Computed values

one-shot HSE06 on r²SCAN+rVV10 orbitals and geometries gives a freestanding (101)-oriented Hf0.5Zr0.5O2 thin film 8 cation layers thick, cut from the ferroelectric orthorhombic Pca2_1 phase (polar along c, Hf and Zr ordered in alternate layers, after adsorption of 1 NH3 on each face of the 37 Å² cell) (remark: not checked against measurements; includes the effect of the field from its faces' net charge; it may have no barrier to the lower form; only metastable) a slab energy in excess of the bulk crystal and free NH3 at 0 K, divided by the total area of both surfaces of 1.129 J m-2 and an E_rel w.r.t. monoclinic P21/c bulk and NH3(g) at 0 K of 390.4 meV per cation.